Calculated properties

CoO6SrTe (C2, no. 5) / r2SCAN+U / largest sphere-integrated spin magnetisation 0.94 μ_B